DFT results

Task: estimate the r²SCAN result for ordered Ta0.5Nb1.5PtSi2 (Cm, #8) (on the lattice of TaNb3Ni2Si4).
Answer: density of electronic states g(E) within roughly 0.2 eV on either side of the Fermi level 0.281 states/eV per atom

Task: estimate the GGA-PBEsol result for Cr3NbC4 (Fmm2, #42).
Answer: density of electronic states g(E) within roughly 0.2 eV on either side of the Fermi level 0.426 states/eV per atom

Task: estimate the r²SCAN+rVV10 result for AgIr7 (Fm-3m, #225).
Answer: density of electronic states g(E) within roughly 0.2 eV on either side of the Fermi level 1.222 states/eV per atom

Task: estimate the MACE-MPA-0 (machine-learned potential) result for Mn7Ni (Pmmm).
Answer: G_Hill 63.92 GPa, Hill-averaged Young's modulus 161.1 GPa, Poisson's ratio (Voigt–Reuss–Hill average) 0.260, longitudinal wave speed cL in a polycrystal 4.931 km/s, polycrystalline transverse sound velocity 2.809 km/s and Debye temperature from elastic wave velocities 413.5 K